Computed values

Crystal  System  Functional  Remark  Principal ¹³C hyperfine value (smallest in size) [MHz]  Principal ¹³C hyperfine value (middle in size) [MHz]  Principal ¹³C hyperfine value (largest in size) [MHz]  Core-polarization part of the isotropic ¹³C hyperfine coupling [MHz]
4H-silicon carbide  B_Si–Be_Si complex, 4H polytype, charge 0, spin 1/2, on the hexagonal site of Si and the hexagonal site of Si, about C1 symmetry, nucleus: C with 1 Be at 1.81 Å and 3 Si at 1.86 Å, 3.07 Å from the atom with the most spin  HSE06  the cell is far too small for this state  -0.55  -0.64  18.1  -7.14